Computed values

r2SCAN+rVV10 run on fcc copper (100) grown on rutile cobalt(II) fluoride (100) finished: shortest nearest-neighbor distance across the interface = 2.02 Å, interfacial dipole energy = -0.998 eV
r2SCAN+rVV10 run on monoclinic Ta2Se3 (10-1) grown on tetragonal hafnium oxide (100) finished: shortest nearest-neighbor distance across the interface = 2.16 Å, interfacial dipole energy = 1.73 eV
r2SCAN+rVV10 run on Fm-3m NbN(100) on Fd-3m Ge(100) finished: shortest nearest-neighbor distance across the interface = 2.67 Å, interfacial dipole energy = -1.67 eV
r2SCAN+rVV10 run on fcc platinum (111) grown on orthorhombic potassium peroxide (111) finished: shortest nearest-neighbor distance across the interface = 3.13 Å, interfacial dipole energy = 3.64 eV
r2SCAN+rVV10 run on fcc silver (111) grown on hexagonal boron nitride (0001) finished: shortest nearest-neighbor distance across the interface = 3.36 Å, interfacial dipole energy = 0.904 eV
r2SCAN+rVV10 run on bcc lithium (110) grown on cubic magnesium aluminate (110) finished: shortest nearest-neighbor distance across the interface = 1.82 Å, interfacial dipole energy = 0.312 eV
r2SCAN+rVV10 run on P4/mmm FePt(001) on Pnma Ba3GeO(010) finished: shortest nearest-neighbor distance across the interface = 3.10 Å, interfacial dipole energy = 3.06 eV
r2SCAN+rVV10 run on titanium disilicide (021) [Cmcm] grown on post-perovskite CaPtO3 (110) finished: shortest nearest-neighbor distance across the interface = 1.66 Å, interfacial dipole energy = -1.01 eV
r2SCAN+rVV10 run on cubic calcium oxide (100) grown on trigonal silica (10-11), lattice match 2 finished: shortest nearest-neighbor distance across the interface = 1.65 Å
r2SCAN+rVV10 run on CsCl-type NdHg (100) grown on cubic barium zirconate (100) finished: shortest nearest-neighbor distance across the interface = 2.58 Å, interfacial dipole energy = 1.27 eV
r2SCAN+rVV10 run on cubic rhodium silicide (100) grown on orthorhombic magnesium dititanate (001) finished: shortest nearest-neighbor distance across the interface = 1.74 Å, interfacial dipole energy = 2.25 eV
r2SCAN+rVV10 run on cubic iron rhodium (110) grown on rhombohedral germanium telluride (11-20) finished: shortest nearest-neighbor distance across the interface = 2.40 Å, interfacial dipole energy = 0.388 eV
r2SCAN+rVV10 run on hexagonal niobium nitride (10-10) grown on tetragonal scandium vanadate (110) finished: shortest nearest-neighbor distance across the interface = 2.01 Å, interfacial dipole energy = -0.415 eV
r2SCAN+rVV10 run on cubic AuZn (110) grown on monoclinic lanthanum disilicate (011) finished: shortest nearest-neighbor distance across the interface = 1.99 Å, interfacial dipole energy = 2.49 eV
r2SCAN+rVV10 run on bcc niobium (110) grown on tetragonal tellurium dioxide (101), lattice match 2 finished: shortest nearest-neighbor distance across the interface = 1.94 Å, interfacial dipole energy = 0.220 eV
r2SCAN+rVV10 run on fcc aluminum (111) grown on orthorhombic SrCaSi (001) finished: shortest nearest-neighbor distance across the interface = 2.47 Å, interfacial dipole energy = 1.57 eV
r2SCAN+rVV10 run on L12 CuAu3 (110) grown on orthorhombic Ba3P4 (010) finished: shortest nearest-neighbor distance across the interface = 2.19 Å, interfacial dipole energy = 1.96 eV
r2SCAN+rVV10 run on fcc lead (111) grown on cubic lead sulfide (100) finished: shortest nearest-neighbor distance across the interface = 3.00 Å, interfacial dipole energy = 0.0811 eV
r2SCAN+rVV10 run on cubic lutetium monosulfide (100) grown on silicon carbide (100) [F-43m] finished: shortest nearest-neighbor distance across the interface = 2.14 Å
r2SCAN+rVV10 run on Cmmm BiTi8O7(010) on P63/m Si3N4(10-10) finished: shortest nearest-neighbor distance across the interface = 2.05 Å, interfacial dipole energy = -2.49 eV
r2SCAN+rVV10 run on cubic carbon (111) grown on rhombohedral bismuth triiodide (0001) finished: shortest nearest-neighbor distance across the interface = 2.29 Å
r2SCAN+rVV10 run on bcc tantalum (110) grown on half-Heusler yttrium platinum antimonide (110) finished: shortest nearest-neighbor distance across the interface = 2.66 Å, interfacial dipole energy = 1.42 eV
r2SCAN+rVV10 run on Fm-3m Al(110) on P21/c Ca3WO6(10-1), fit 3 finished: shortest nearest-neighbor distance across the interface = 1.75 Å, interfacial dipole energy = 1.10 eV
r2SCAN+rVV10 run on I41/amd Sn(100) on Ibam Ba2ZnAs2(110), fit 2 finished: shortest nearest-neighbor distance across the interface = 2.73 Å, interfacial dipole energy = 1.90 eV
r2SCAN+rVV10 run on orthorhombic Pt2Ge3 (100) grown on trigonal SrMg2N2 (0001) finished: shortest nearest-neighbor distance across the interface = 2.16 Å, interfacial dipole energy = 1.75 eV
r2SCAN+rVV10 run on cubic niobium-tin (100) grown on cubic cesium chloride (110) finished: shortest nearest-neighbor distance across the interface = 2.56 Å, interfacial dipole energy = 1.75 eV
r2SCAN+rVV10 run on rock-salt indium monotelluride (100) grown on cubic beryllium sulfide (100) finished: shortest nearest-neighbor distance across the interface = 2.41 Å, interfacial dipole energy = -0.386 eV
r2SCAN+rVV10 run on P63/mmc NbSe2(0001) on P-3m1 CaZn2P2(0001) finished: shortest nearest-neighbor distance across the interface = 2.80 Å, interfacial dipole energy = 0.978 eV
r2SCAN+rVV10 run on Cmcm ZrSi(010) on I41/amd NbBO4(110) finished: shortest nearest-neighbor distance across the interface = 1.73 Å, interfacial dipole energy = -1.05 eV
r2SCAN+rVV10 run on rhombohedral diyttrium carbide (0001) grown on rhombohedral molybdenum disulfide (0001) finished: shortest nearest-neighbor distance across the interface = 2.68 Å, interfacial dipole energy = -1.12 eV
r2SCAN+rVV10 run on L12 VRh3 (110) grown on tetragonal boron arsenate (100) finished: shortest nearest-neighbor distance across the interface = 1.67 Å, interfacial dipole energy = -1.77 eV
r2SCAN+rVV10 run on ferroelectric orthorhombic zirconia (210) grown on orthorhombic disilicon dinitride oxide (100), lattice match 3 finished: shortest nearest-neighbor distance across the interface = 1.68 Å